rev-vdW-DF2 predicts that Al/Ru-terminated RuAl(110) with adsorbed CCOH has a minimum adsorbate–surface C–Ru distance of 1.91 Å, a minimum adsorbate–surface C–Al distance of 2.54 Å, a carbon–carbon bond length in the adsorbate of 1.37 Å, a carbon–oxygen bond length in the adsorbate of 1.32 Å and an oxygen–hydrogen bond length in the adsorbate of 0.98 Å.

rev-vdW-DF2 gives CH<sub>2</sub> on the cymene-covered Ru(0001) surface (0.6 cymene nm⁻²) (1.59 nm² cell, cymene: p-cymene) a minimum adsorbate–surface C–Ru distance of 2.07 Å, a minimum adsorbate–surface H–Ru distance of 1.82 Å and a maximum C–H bond distance in the adsorbate of 1.22 Å.